Calculated properties

Al₆Mn₃Nb₂V (No. 44); HISS (remark: doubtful); directional harmonic mean hole mass ⟨1/mh*⟩⁻¹ 0.251 m_0
ordered Mg₀.₅Zn₀.₅O (No. 65), -1.5% biaxial strain parallel to (001); r2SCAN meta-GGA; unit cell dimension a 7.650 angstrom; b lattice parameter 7.663 angstrom; length of lattice vector c 3.320 angstrom; crystal density 4.153 g/cm³; ⟨dNN⟩ 1.941 angstrom; shortest bond length from O to its first coordination sphere 1.932 angstrom
Al₃CaGe₂La₂Pt (No. 38); DFT (PBEsol); θD from elastic constants 329.5 K
As₂S₂Te (No. 160), in the unit cell of Sb₂S₂Te; vdW-DF2; calculated energy band gap 0.4 eV
In₂LaMg₆ (No. 123), in the unit cell of SrMg₆In₂; r2SCAN meta-GGA; lowest zone-center optical phonon frequency (negative if imaginary) 59.05 cm-1
B₂GaO₆Sr (No. 148); r2SCAN+D4; average DOS within approximately ±0.2 eV of the Fermi level 0.716 states/eV per atom
Ag₃Na₃Sb₂ (No. 166), +1% uniaxial deformation along [0001]; DFT (PBEsol); lowest zone-center optical phonon frequency (negative if imaginary) 42.47 cm-1
SnSiGe2 (P-4m2), -1.5% biaxial strain in the (001) plane; SCAN; E_strained − E_unstrained 4.500 meV/atom; mean in-plane stress (negative in compression) -1.950 GPa
wurtzite CdO, +4.5% biaxial strain parallel to (101̄0); r2SCAN meta-GGA; length of lattice vector c 5.879 angstrom; crystal density 6.450 g/cm³; ⟨dNN⟩ 2.207 angstrom; shortest bond length from O to its first coordination sphere 2.207 angstrom; longest center-to-vertex distance in the O coordination polyhedron 2.225 angstrom; εzz (z normal to the (101̄0) plane) -6.838 %; vs expt.: unstrained CdO (Fm-3m): density = 8.15 g/cm³ (293 K, crystalline)
AuLa₄Ru (No. 65); mBEEF (remark: doubtful: it includes the strain energy of another functional's geometry); ΔHf -0.4 eV atom⁻¹
Al₄Bi₄GaInP₂ (No. 8); r2SCAN meta-GGA; atomic volume 29 Å³ per atom
C₂KN₂Na (No. 15); vdW-DF3-opt1; ΔHf -0.3 eV atom⁻¹
CoNbPd (No. 44); DFT-LDA (remark: doubtful: it includes the strain energy of another functional's geometry); alloy formation enthalpy from the Immm parent compounds NbPd₂ and NbCo₂ 56.66 meV/atom
NiTiZr₂ (No. 123); DFT (PBEsol); θD from elastic constants 324.0 K
LiNaNb₂S₆ (No. 25); DFT (PBEsol) (remark: doubtful: the gap is so narrow that the bands may be inverted); directional harmonic mean hole mass ⟨1/mh*⟩⁻¹ 0.999 m_0
Ge₈Pb₃Sn (No. 25), under 0.5 GPa; HLE17; calculated energy band gap 0.0 eV